Computed values

compound & space group & system & functional & result \\
\hline
Al2SSe2 & Cc & -1% uniaxial deformation along [001] & GGA-PBEsol & m_e* 0.22 m_0 \\
C3H3IO2 & Cmce & at 0.5 GPa & HSE06+D3(BJ) & calculated band-gap energy 3.63 eV \\
C14H14Cl2N2OHg & P-1 & same cell size and shape as C14H14Cl2N2OZn & HSE06+D3 & average nearest-neighbour interatomic distance 1.250 Å; ⟨d_NN⟩ (Hg site, 4-fold coordination) 2.390 Å \\
MnBr2Cl & Ama2 & - & r2SCAN+rVV10 & volume per atom 26.1 Å^3/atom \\